Calculated properties

Q: What does DFT-r2SCAN give for PtCo<sub>2</sub>Nb (Fm-3m)?
A: The ΔE<sub>f</sub> is -0.21 eV atom⁻¹.

Task: estimate the BLYP result for AlMgIr<sub>2</sub> (P4/mmm).
Answer: ΔE<sub>f</sub> -0.83 eV atom⁻¹

Task: estimate the SOGGA result for ordered ZnS<sub>0.2</sub>Se<sub>0.8</sub> (I-4m2).
Answer: ΔE<sub>f</sub> -0.64 eV atom⁻¹

Task: estimate the SevenNet-l3i5 (machine-learned potential) result for Au<sub>7</sub>Ni (Fm-3m).
Answer: ΔE<sub>f</sub> 0.04 eV atom⁻¹

Q: What does PET-OMAD-S (machine-learned potential) give for ordered ZnS<sub>0.25</sub>Te<sub>0.75</sub> (R3m)?
A: The ΔE<sub>f</sub> is -0.46 eV atom⁻¹.

Task: estimate the LAK result for CuNi<sub>2</sub>Nb (I4/mmm).
Answer: ΔE<sub>f</sub> -0.06 eV atom⁻¹

Q: What does DFT-HSE06 give for ordered BaGa<sub>0.5</sub>Al<sub>0.5</sub> (R3m)?
A: The ΔE<sub>f</sub> is -0.36 eV atom⁻¹.

Q: What does DFT-HSE06 give for Na<sub>2</sub>RbTeH (P4/mmm)?
A: The ΔE<sub>f</sub> is -0.63 eV atom⁻¹.

Task: estimate the SevenNet-l3i5 (machine-learned potential) result for Cs3CuF6 (P-1) (remark: doubtful).
Answer: ΔE<sub>f</sub> -2.31 eV atom⁻¹

Q: What does DFT-PBEsol give for ordered Cd<sub>0.75</sub>Zn<sub>0.25</sub>Se (R3m)?
A: The ΔE<sub>f</sub> is -0.58 eV atom⁻¹.

Q: What does OFR2 give for In<sub>4</sub>Pt<sub>3</sub> (R-3m) (remark: doubtful: it includes the strain energy of another functional's geometry)?
A: The ΔE<sub>f</sub> is -0.49 eV atom⁻¹.

Q: What does PET-MAD-S 1.6+D3(BJ) (machine-learned potential) give for GaIn<sub>3</sub>Te<sub>2</sub>Se<sub>2</sub> (R3m)?
A: The ΔE<sub>f</sub> is -0.52 eV atom⁻¹.

Q: What does SCAN+rVV10 give for ordered Sr<sub>0.75</sub>Ca<sub>0.25</sub>S (Cmmm)?
A: The ΔE<sub>f</sub> is -2.51 eV atom⁻¹.

Q: What does DFT-PBEsol give for AuMoTi (P4/nmm)?
A: The ΔE<sub>f</sub> is -0.34 eV atom⁻¹.

Task: estimate the MS-PBEl result for AuPtLa<sub>2</sub> (R3m).
Answer: ΔE<sub>f</sub> -0.94 eV atom⁻¹

Task: estimate the optB86b-vdW result for HfSc<sub>2</sub>MgO<sub>6</sub> (R-3) (remark: doubtful: it includes the strain energy of another functional's geometry).
Answer: ΔE<sub>f</sub> -3.53 eV atom⁻¹